{"formula": "MnAu7In2Sb2", "sg": "I4/mmm", "case": "neutral Sb-on-In antisite, 24-atom cell, from the pure elements", "xc": "PET-OMat-S (machine-learned potential)", "remark": "not the ground state", "ΔEf [eV]": 0.3}
{"formula": "Zn2BaSi2", "sg": "I4/mmm", "case": "point defect O_i[0], 25-site supercell, all Δμ = 0 relative to the elemental phases", "xc": "r2SCAN meta-GGA", "ΔEf [eV]": -2.6}
{"formula": "Al4GaInAs6", "sg": "Cm", "case": "point defect V_As[0] (site 6 of 6), 36-site supercell, all Δμ = 0 relative to the elemental phases", "xc": "DFT-LDA", "remark": "doubtful: it includes the strain energy of another functional's geometry", "ΔEf [eV]": 3.2}
{"formula": "InZnAu14", "sg": "P4/mmm", "case": "point defect H_i[0], 32-site supercell, all Δμ = 0 relative to the elemental phases", "xc": "HSE06 hybrid DFT", "remark": "doubtful: it includes the strain energy of another functional's geometry", "ΔEf [eV]": 0.9}
{"formula": "Ga4BAs3Sb2", "sg": "R3m", "case": "neutral As vacancy (site 1 of 3), 40-atom cell, from the pure elements", "xc": "r2SCAN meta-GGA", "remark": "doubtful", "ΔEf [eV]": 2.4}
{"formula": "Zr3N2", "sg": "R-3c", "case": "point defect N_i[0], supercell of 30 atoms, under nitrogen-rich conditions", "xc": "DFT (PBEsol)", "ΔEf [eV]": -3.4}
{"formula": "Al12WNb2Ti", "sg": "Cmm2", "case": "point defect C_i[0], 48-site supercell, all Δμ = 0 relative to the elemental phases", "xc": "r2SCAN-L", "remark": "doubtful: it includes the strain energy of another functional's geometry", "ΔEf [eV]": 1.4}
{"formula": "ZrNbMoN3", "sg": "P-3m1", "case": "neutral H interstitial, 48-atom cell, from the pure elements", "xc": "r2SCAN+SOC", "remark": "doubtful: it includes the strain energy of another functional's geometry", "ΔEf [eV]": 0.4}
{"formula": "In3Ga5Sb8", "sg": "Pmm2", "case": "neutral Ga-on-In antisite (site 3 of 3), 32-atom cell, from the pure elements", "xc": "r2SCAN meta-GGA", "ΔEf [eV]": 0.0}
{"formula": "TiHf2S2Se4", "sg": "P3m1", "case": "point defect S_Se[0] (site 1 of 4), 36-site supercell, all Δμ = 0 relative to the elemental phases", "xc": "rev-vdW-DF2", "ΔEf [eV]": -0.4}
{"formula": "Zn6MgO7", "sg": "Cm", "case": "point defect V_O[0] (site 2 of 7), 28-site supercell, all Δμ = 0 relative to the elemental phases", "xc": "mBEEF", "remark": "doubtful: it includes the strain energy of another functional's geometry", "ΔEf [eV]": 4.7}
{"formula": "Co3C2Se2O10", "sg": "C2/m", "case": "point defect Co_Se[0], 34-site supercell, all Δμ = 0 relative to the elemental phases", "xc": "r2SCAN meta-GGA", "ΔEf [eV]": 1.0}
{"formula": "Ba2PI", "sg": "R-3m", "case": "neutral P vacancy, 28-atom cell, from the pure elements", "xc": "PET-OMat-S (machine-learned potential)", "ΔEf [eV]": 3.2}
{"formula": "AuPd3P8", "sg": "R-3", "case": "point defect V_P[0] (next to 1 Au, 1 P and 2 Pd), 24-site supercell, all Δμ = 0 relative to the elemental phases", "xc": "BEEF-vdW", "remark": "doubtful: it includes the strain energy of another functional's geometry", "ΔEf [eV]": 1.0}
{"formula": "InZnFe6N2", "sg": "Fm-3m", "case": "point defect Fe_In[0], 40-site supercell, all Δμ = 0 relative to the elemental phases", "xc": "DFT (PBEsol)", "ΔEf [eV]": 0.2}
{"formula": "Rb2NaP", "sg": "P63/mmc", "case": "neutral Na vacancy, 32-atom cell, from the pure elements", "xc": "r2SCAN+D4", "ΔEf [eV]": 1.2}
{"formula": "RhMnBaP2", "sg": "I-4m2", "case": "point defect V_Ba[0], 25-site supercell, all Δμ = 0 relative to the elemental phases", "xc": "DFT (PBEsol)", "ΔEf [eV]": 3.3}
{"formula": "BiLaRb2Se4", "sg": "P2/m", "case": "point defect Rb_La[0], 32-site supercell, all Δμ = 0 relative to the elemental phases", "xc": "r2SCAN meta-GGA", "ΔEf [eV]": 6.2}
{"formula": "Ga2MgSe2Te2", "sg": "P1", "case": "point defect V_Ga[0] (site 1 of 2), 35-site supercell, all Δμ = 0 relative to the elemental phases", "xc": "r2SCAN meta-GGA", "ΔEf [eV]": 2.9}
{"formula": "Zn2Ir3La", "sg": "P6/mmm", "case": "point defect Zn_i[0], 36-site supercell, all Δμ = 0 relative to the elemental phases", "xc": "PET-MAD-S 1.6 (machine-learned potential)", "ΔEf [eV]": -0.2}
{"formula": "LiH3NI", "sg": "P21", "case": "neutral Ar interstitial, 48-atom cell, from the pure elements", "xc": "rVV10", "ΔEf [eV]": 0.8}
{"formula": "D019 Co3Pt", "sg": "P63/mmc", "case": "neutral Co vacancy, 24-atom cell, Pt-rich", "xc": "DFT (PBEsol)", "ΔEf [eV]": 1.9}
{"formula": "Nb2Y2C3", "sg": "P-1", "case": "point defect Y_Nb[0], 35-site supercell, all Δμ = 0 relative to the elemental phases", "xc": "optB88-vdW", "remark": "doubtful: it includes the strain energy of another functional's geometry", "ΔEf [eV]": 0.9}
{"formula": "ordered Ge0.7Si0.3", "sg": "Cm", "case": "point defect V_Ge[0] (site 2 of 7), supercell of 30 atoms, under silicon-rich conditions", "xc": "PET-OMAD-S (machine-learned potential)", "ΔEf [eV]": 2.4}